Compound  Space group  System  Theory  Remark  Surface energy per unit area [J m⁻²]
KBa3Ga5Se10Cl2 (1 0 0) surface  P1, #1  -  r2SCAN+rVV10  -  0.46
Ba2Ag5Zn5 (0 0 1) surface  Amm2, #38  -  r2SCAN+rVV10  -  0.99
Sr2(O2)F2  C2/m  (001) surface  r2SCAN+rVV10  -  0.52
LuMg2SbO6 (01-12) surface  R3, #146  -  DFT (r2SCAN)  may be polar  1.81
LuSiB  P-6m2  (10-11) surface  DFT (PBEsol)  -  1.65
AuSi29N40 (0 1 1) surface  P1, #1  -  DFT (r2SCAN)  -  2.28
KAlTe2 (1 1 0) surface  C2/c, #15  -  r2SCAN+rVV10  perhaps lowered by a distortion  0.36
Ca7AlRu16O48 (0 0 1) surface  Cm, #8  -  DFT (r2SCAN)  may be polar  0.75